DFT results

The (101) surface of Cu3FeS4 in I-42m (ending in Cu over S, Cu, S and Fe) was studied in r²SCAN, where its work function equals 5.69 eV. A (001)-oriented surface of HfZrAu in I4mm (terminated by a half-occupied layer of Au over Zr) was studied in r²SCAN, where its work function equals 4.40 eV. Within r²SCAN, a (101)-oriented surface of SrAuSi3 in I4mm (terminated by Si over Au) is found to have a work function of 4.85 eV. A (110)-oriented surface of Pu2C3-type lanthanum sesquicarbide (terminated by 2 C over C) was studied in r²SCAN, where its work function equals 3.19 eV. A (01-12)-oriented surface of Ti2Ru3As2 in R3m (terminated by a half-occupied layer of Ru over 2 Ti) was studied in r²SCAN, where its work function equals 3.84 eV. A (10-11)-oriented surface of CaIr2P2 in P3_221 (terminated by a half-occupied layer of Ir over P) was studied in r²SCAN, where its work function equals 4.54 eV. Within r²SCAN, the (0001) surface of TiP in P63/mmc (ending in half a plane of P over Ti) is found to have a work function of 5.31 eV. A (102)-oriented surface of Pd4Se in P-42_1c (terminated by Pd over Se) was studied in r²SCAN, where its work function equals 4.95 eV.